DFT results

| formula | system | method | remark | thermochemical threshold energy at 0 K [eV] |
|---|---|---|---|---|
| the gas-phase dissociative ionization e⁻ + MoMeCl3 → MoCl3⁺ + CH3 + 2 e⁻ | - | CCSD(T)//ωB97X-D3(BJ) | not checked against measurements | 11.23 |
| gas-phase ion-pair formation e⁻ + Me2NNH2 → NMe2⁺ + NH2⁻ + e⁻ | parent molecule: 1,1-dimethylhydrazine | CCSD(T)//ωB97X-D3(BJ) | not checked against measurements; a ground state's spin is unsure; the ion is taken intact, though it has a lower isomer | 10.80 |
| electron-impact fragmentation of GaH₂(OH) gas into the cation GaH(OH)⁺ and the atomic anion H⁻ | - | PBE0-D3(BJ)//ωB97X-D3(BJ) | not checked against measurements | 9.93 |
| process AuS(g) + e⁻ → Au(g) + S⁺(g) + 2e⁻ | - | ωB97M-V//ωB97X-D3(BJ) | not checked against measurements; includes a large, rough spin-orbit shift | 13.04 |
| gas-phase dissociative ionization e⁻ + GaMe(OMe) → GaMe⁺ + OCH3 + 2 e⁻ | - | ωB97M-V//ωB97X-D3(BJ) | not checked against measurements | 10.01 |
| gas-phase dissociative electron attachment e⁻ + GeF4(py) → GeF3(py)⁻ (as loosely held pieces) + F | py: pyridine | B2GP-PLYP-D3(BJ)//ωB97X-D3(BJ) | not checked against measurements | 1.89 |
| formation of C3H5⁻ (allyl anion) and neutral Li by DEA to gaseous Li(allyl) | - | PBE0-D3(BJ)//ωB97X-D3(BJ) | not checked against measurements | 1.61 |
| electron-attachment-induced fragmentation of vapor-phase GaFI into GaI⁻ and neutral F | - | ωB97M-V//ωB97X-D3(BJ) | not checked against measurements | 2.74 |
| electron-impact fragmentation of CrO₂Cl(NH₂) gas into the cation CrOCl(NH₂)⁺ and the atomic anion O⁻ | - | CCSD(T)//ωB97X-D3(BJ) | not checked against measurements; some of this molecule's thresholds have a large triples correction | 12.75 |
| ReO + H⁺ + 2e⁻ channel in the electron ionization of gas-phase Re(O)H | - | PBE0-D3(BJ)//ωB97X-D3(BJ) | not checked against measurements; a ground state's spin is unsure; lacks the spin-orbit correction | 16.73 |
| gas-phase dissociative electron attachment e⁻ + Ti(C5Me5)(OMe) → Ti(C5Me5) + OCH3⁻ | - | r2SCAN-D4//ωB97X-D3(BJ) | not checked against measurements; a ground state's spin is unsure | 3.49 |
| gas-phase dissociative ionization e⁻ + PH2(OMe) → PH2⁺ + OCH3 + 2 e⁻ | - | ωB97M-V//ωB97X-D3(BJ) | not checked against measurements | 13.05 |
| the gas-phase dissociative electron attachment e⁻ + CHClBr → CHBr + Cl⁻ | - | r2SCAN-D4//ωB97X-D3(BJ) | not checked against measurements; a ground state's spin is unsure | 0.23 |
| the gas-phase dissociative electron attachment e⁻ + TeH(SiH3) → Te(SiH3)⁻ + H | - | CCSD(T)//ωB97X-D3(BJ) | not checked against measurements | 0.34 |
| gas-phase dissociative electron attachment e⁻ + EtNH2 → NH2CH2CH2 + H⁻ | parent molecule: ethylamine | ωB97M-V//ωB97X-D3(BJ) | not checked against measurements | 3.54 |
| e + CBrI₃ → I + CBrI₂+ + 2e (dissociative ionization, gas phase) | - | B2GP-PLYP-D3(BJ)//ωB97X-D3(BJ) | this method's mean absolute error is over its lab check's limit | 9.14 |
| gas-phase dissociative electron attachment e⁻ + ZrCl4(SMe2) → ZrCl4⁻ + Me2S | - | B2GP-PLYP-D3(BJ)//ωB97X-D3(BJ) | not checked against measurements | -0.65 |
| the gas-phase dissociative ionization e⁻ + SiMe2(OiPr) → SiMe(OiPr)⁺ + CH3 + 2 e⁻ | - | CCSD(T)//ωB97X-D3(BJ) | not checked against measurements | 9.96 |
| gas-phase dissociative electron attachment e⁻ + NHiPr → MeCH=NH + CH3⁻ | parent molecule: isopropylaminyl radical | PBE0-D3(BJ)//ωB97X-D3(BJ) | not checked against measurements | 0.90 |
| electron-attachment-induced fragmentation of vapor-phase RuO₃F₂ into RuO₃F⁻ and neutral F | - | ωB97M-V//ωB97X-D3(BJ) | not checked against measurements; unsure, as CCSD(T) disagrees; spin-contaminated | -2.07 |
| gas-phase dissociative electron attachment e⁻ + TeH(OMe) → Te(OMe)⁻ + H | - | CCSD(T)//ωB97X-D3(BJ) | not checked against measurements | 0.74 |
| the gas-phase dissociative electron attachment e⁻ + NHCl2 → NCl2 + H⁻ | - | r2SCAN-D4//ωB97X-D3(BJ) | not checked against measurements | 2.39 |
| gas-phase dissociative electron attachment e⁻ + GaMe2(OH2) → GaMe(OH2)⁻ (as loosely held pieces) + CH3 | - | B2GP-PLYP-D3(BJ)//ωB97X-D3(BJ) | not checked against measurements | 1.46 |
| dissociative electron attachment to gas-phase ScOCl yielding Cl⁻ and ScO | - | B2GP-PLYP-D3(BJ)//ωB97X-D3(BJ) | not checked against measurements | 1.20 |
| gas-phase electron-impact dissociative ionization Mo(CO)(NH₃) + e⁻ → CO⁺ + Mo(NH₃) + 2e⁻ | - | ωB97M-V//ωB97X-D3(BJ) | not checked against measurements; a ground state's spin is unsure | 15.40 |
| gas-phase ion-pair formation e⁻ + TaMe2 → TaMe⁺ + CH3⁻ + e⁻ | - | B2GP-PLYP-D3(BJ)//ωB97X-D3(BJ) | not checked against measurements; spin-contaminated | 9.94 |
| electron-attachment-induced fragmentation of vapor-phase SiCl₂(NCO) into SiCl(NCO)⁻ and neutral Cl | - | B2GP-PLYP-D3(BJ)//ωB97X-D3(BJ) | not checked against measurements | 1.68 |
| gas-phase electron-impact dissociative ionization VO(OH)₃ + e⁻ → OH⁺ + VO(OH)₂ + 2e⁻ | - | B2GP-PLYP-D3(BJ)//ωB97X-D3(BJ) | not checked against measurements | 17.30 |
| dissociative electron attachment to gas-phase InCl₂ yielding Cl⁻ and InCl | - | ωB97M-V//ωB97X-D3(BJ) | not checked against measurements | -1.71 |
| FeBr + O⁺ + 2e⁻ channel in the electron ionization of gas-phase FeOBr | - | B2GP-PLYP-D3(BJ)//ωB97X-D3(BJ) | not checked against measurements; a ground state's spin is unsure | 18.31 |
| gas-phase dissociative ionization e⁻ + 1,3-C4H6 → CH2CHCHCH⁺ (rearranged) + H + 2 e⁻ | parent molecule: 1,3-butadiene | ωB97M-V//ωB97X-D3(BJ) | - | 11.61 |
| gas-phase dissociative ionization e⁻ + SnMe3(NMe2) → SnMe2(NMe2)⁺ + CH3 + 2 e⁻ | - | r2SCAN-D4//ωB97X-D3(BJ) | not checked against measurements | 8.55 |